AlP (F-43m) with Se on 1.56% of the P sites (3.8×10²⁰ cm⁻³) (periodic array of neutral dopants, at the undoped r2SCAN lattice, no spin-orbit coupling) was studied in HSE06 on r2SCAN geometries (remark: not checked against measurements), where its rms electron–impurity matrix element times supercell volume at momentum transfer 1.15 Å⁻¹, 0.00 eV from the band edge equals 98 eV Å³.
bulk ZnTe (F-43m) in which Br substitutes for 6.25% of the Te (N_Br = 1.1×10²¹ cm⁻³) (periodic array of neutral dopants, at the undoped r2SCAN+rVV10 lattice, no spin-orbit coupling) was studied in LAK on r2SCAN geometries (remark: not checked against measurements), where its rms electron–impurity matrix element times supercell volume at momentum transfer 1.03 Å⁻¹, 0.39 eV from the band edge equals 87 eV Å³.
Zn2SnO4 (P4122):Ce_Sn 12.5%, 1.5×10²¹ cm⁻³ (periodic array of neutral dopants, at the undoped r2SCAN lattice, no spin-orbit coupling) was studied in TASK on r2SCAN geometries (remark: not checked against measurements), where its rms electron–impurity matrix element times supercell volume at momentum transfer 0.81 Å⁻¹, 1.69 eV from the band edge equals 48 eV Å³.
rutile GeO2 (P42/mnm) with Sn on 2.08% of the Ge sites (7.5×10²⁰ cm⁻³) (periodic array of neutral dopants, at the undoped r2SCAN lattice, no spin-orbit coupling) was studied in LAK on r2SCAN geometries (remark: not checked against measurements), where its rms electron–impurity matrix element times supercell volume at momentum transfer 0.62 Å⁻¹, 1.07 eV from the band edge equals 8 eV Å³.
Within HSE06 on r2SCAN geometries, cubic SrTiO3 (Pm-3m) with a 6.25% Ge fraction on the Ti sublattice (1.0×10²¹ cm⁻³) (periodic array of neutral dopants, at the undoped r2SCAN lattice, no spin-orbit coupling) (remark: not checked against measurements) is found to have an rms electron–impurity matrix element times supercell volume at momentum transfer 0.80 Å⁻¹, 0.09 eV from the band edge of 85 eV Å³.
bulk ZnTe (F-43m) in which Cl substitutes for 6.25% of the Te (N_Cl = 1.1×10²¹ cm⁻³) (periodic array of neutral dopants, at the undoped r2SCAN+rVV10 lattice, no spin-orbit coupling) was studied in LAK on r2SCAN geometries (remark: not checked against measurements), where its rms electron–impurity matrix element times supercell volume at momentum transfer 1.03 Å⁻¹, 0.39 eV from the band edge equals 110 eV Å³.
Within r2SCAN meta-GGA, InSb (space group F-43m) doped with 9.0×10²⁰ cm⁻³ Te occupying 6.25% of the Sb sublattice (periodic array of neutral dopants, at the undoped r2SCAN+rVV10 lattice, no spin-orbit coupling) (remark: not checked against measurements) is found to have an rms electron–impurity matrix element times supercell volume at momentum transfer 0.96 Å⁻¹, 0.72 eV from the band edge of 39 eV Å³.
Within TASK on r2SCAN geometries, yttrium-doped R3m InGaZnO4 with a dopant concentration of 1.4×10²¹ cm⁻³ (11.1% of the indium sites) (crystal with Ga and Zn in separate layers, periodic array of neutral dopants, at the undoped r2SCAN lattice, no spin-orbit coupling) (remark: not checked against measurements) is found to have an rms electron–impurity matrix element times supercell volume at momentum transfer 0.73 Å⁻¹, 1.51 eV from the band edge of 35 eV Å³.
diamond (Fd-3m) with Sn on 0.781% of the C sites (1.4×10²¹ cm⁻³) (periodic array of neutral dopants, at the undoped r2SCAN lattice, no spin-orbit coupling) was studied in LAK on r2SCAN geometries (remark: not checked against measurements), where its rms electron–impurity matrix element times supercell volume at momentum transfer 0.88 Å⁻¹, 0.00 eV from the band edge equals 14 eV Å³.
As-doped GaN (P63mc, 6.25% of N sites substituted, 2.7×10²¹ cm⁻³) (periodic array of neutral dopants, at the undoped r2SCAN lattice, no spin-orbit coupling) was studied in r2SCAN meta-GGA (remark: not checked against measurements), where its rms electron–impurity matrix element times supercell volume at momentum transfer 0.61 Å⁻¹, 1.21 eV from the band edge equals 52 eV Å³.
Within LAK on r2SCAN geometries, bulk BAs (F-43m) in which Te substitutes for 6.25% of the As (N_Te = 2.3×10²¹ cm⁻³) (periodic array of neutral dopants, at the undoped r2SCAN lattice, no spin-orbit coupling) (remark: not checked against measurements) is found to have an rms electron–impurity matrix element times supercell volume at momentum transfer 1.31 Å⁻¹, 0.22 eV from the band edge of 5 eV Å³.
Nb-doped α-Ga2O3 (space group R-3c), 1.56% Nb on the Ga sublattice, 6.5×10²⁰ cm⁻³ (periodic array of neutral dopants, at the undoped r2SCAN lattice, no spin-orbit coupling) was studied in LAK on r2SCAN geometries (remark: not checked against measurements; dopant states pin the Fermi level, so the carrier count is an estimate), where its rms electron–impurity matrix element times supercell volume at momentum transfer 0.59 Å⁻¹, 1.04 eV from the band edge equals 39 eV Å³.
MgZnO2 in space group Pmc2₁ with 3.12% Hf substitution on the Mg sublattice, 6.6×10²⁰ cm⁻³ (ordered alloy, periodic array of neutral dopants, at the undoped r2SCAN lattice, no spin-orbit coupling) was studied in r2SCAN meta-GGA (remark: not checked against measurements), where its rms electron–impurity matrix element times supercell volume at momentum transfer 0.56 Å⁻¹, 0.78 eV from the band edge equals 100 eV Å³.
MgZnO2 (Pmc21) with F on 6.25% of the O sites (2.6×10²¹ cm⁻³) (ordered alloy, periodic array of neutral dopants, site beside 2 Mg and 2 Zn, at the undoped r2SCAN lattice, site symmetry m, no spin-orbit coupling) was studied in TASK on r2SCAN geometries (remark: not checked against measurements; another form is close in energy, and other methods may prefer it), where its rms electron–impurity matrix element times supercell volume at momentum transfer 0.96 Å⁻¹, 1.88 eV from the band edge equals 24 eV Å³.
Within LAK on r2SCAN geometries, InAs (F-43m) with Sc on 3.12% of the In sites (5.6×10²⁰ cm⁻³) (periodic array of neutral dopants, at the undoped r2SCAN+rVV10 lattice, no spin-orbit coupling) (remark: not checked against measurements) is found to have an rms electron–impurity matrix element times supercell volume at momentum transfer 0.90 Å⁻¹, 1.27 eV from the band edge of 110 eV Å³.
Within r2SCAN meta-GGA, rutile GeO2 (P42/mnm) doped with Sb on 2.08% of the Ge sites (7.5×10²⁰ cm⁻³) (periodic array of neutral dopants, at the undoped r2SCAN lattice, no spin-orbit coupling) (remark: not checked against measurements) is found to have an rms electron–impurity matrix element times supercell volume at momentum transfer 0.62 Å⁻¹, 1.07 eV from the band edge of 99 eV Å³.